{"formula": "H-terminated Si(110) (apart from the reaction site)", "case": "band of the Si-Cl stretch of Cl bonded to Si (one mode per cell) at the reacting site before the step SiH2Cl* → SiH* + HCl(g) (at two bonded surface atoms (Si-SiH2Cl and Si-H)), 1.3 nm² surface cell", "xc": "rev-vdW-DF2", "remark": "not checked against measurements", "infrared band strength per cell for out-of-plane polarisation [km/mol]": 25}
{"formula": "OH-terminated amorphous SiO₂ (4.1 OH nm⁻²)", "case": "band of the rock of CH3 bonded to Si (mixed with the symmetric Si-O stretch of O bonded to two Si; the 2nd highest in wavenumber of 3 such; 2 modes per cell) at the reacting site after the step O-H* + O-SiMe2(NMe2)* → (O)2SiMe2* + HNMe2 (earlier: SiMe2(NMe2)2 binds at O-H and loses NMe2 as HNMe2), 1.5 nm² surface cell", "xc": "rev-vdW-DF2", "remark": "not checked against measurements; one small patch, and a learned potential made the glass; the product may have lower forms", "infrared band strength per cell for out-of-plane polarisation [km/mol]": 0.4}